DFT results

Calculations on Li2CuI3 in Cmc21 with r²SCAN yield a theoretical density of 4.10 g/cm3, a decomposition energy ΔE$_d$ (compound minus competing phases) of 18 meV/atom and an atomization energy per atom of 2.78 eV atom⁻¹.

Calculations on Ga2SeS in Pmn21 with r2SCAN+rVV10 yield a bulk modulus K of 33 GPa.

With r²SCAN, we obtain for NbPd$_2$Pt in Pmmn, No. 59 a bulk modulus K of 228 GPa.

Calculations on a (3 1 $\bar{4}$) slab of C$_2$La$_{10}$N$_5$O$_3$ in C2/m, No. 12 with r2SCAN+rVV10 yield a WF of 1.72 eV.

With r²SCAN, we obtain for a (1 1 1) slab of CuPd$_2$Sb in Fm$\bar{3}$m, No. 225 a specific surface energy of 1.05 J m⁻².

With HSE06, we obtain for GeO$_{16}$Sn$_3$W$_4$ in R3, No. 146 a formation enthalpy of -1.82 eV atom⁻¹.

With r2SCAN+rVV10, we obtain for B2 BrRb a magnetic moment per atom of 0.00 μB/atom.

With r2SCAN+rVV10, we obtain for Al$_2$Te$_5$ in C2/m, No. 12 a sliding barrier ΔE$_{slide}$ of 3.09 meV Å⁻² and an interlayer sliding barrier (at the harder gap if there are two) of 3.09 meV Å⁻².